Simulation summary

crystal, space group, case, functional, remark, result
Ni2Al3, P-3m1, "interstitial P, another low site, P takes a site of Al and pushes that atom out, P next to 5 Ni and 4 Al, host Al displaced off the lattice sites, 0.19 Å from the nearest ideal Al site", r2SCAN+rVV10 on rescaled r2SCAN geometries, not checked against measurements, "relative energy (above r2SCAN's most stable site, which has P next to 6 Ni and 4 Al, host Al displaced off the lattice sites; without zero-point energy) 0.16 eV"
NiSi, Pnma, "interstitial P, another low site, P takes a site of Si and pushes that atom out, P next to 5 Ni and 2 Si, one Si atom moved from its own site to a site of Ni, host Ni displaced off the lattice sites, 0.29 Å from the nearest ideal Si site", RPBE on rescaled r2SCAN geometries, "not checked against measurements; the lowest interstitial has a host atom off its site, which may take a high barrier to reach", "relative energy (above r2SCAN's most stable site, which has P next to 5 Ni and 2 Si, one Si atom moved from its own site to a site of Ni, host Ni displaced off the lattice sites; without zero-point energy) 0.12 eV"
AlIr, "Pm3̄m, #221", "Brᵢ defect, another low-energy site, Br with 2 Al and 4 Ir neighbors, 1.57 Å from the nearest ideal Al lattice position", PBEsol on rescaled r2SCAN geometries, "not checked against measurements; the real crystal is probably full of vacancies, unlike this ideal one; the small cell strains the interstitial, raising its energy", "relative energy (above r2SCAN's most stable site, which has Br next to 2 Al and 4 Ir; without zero-point energy) -0.03 eV"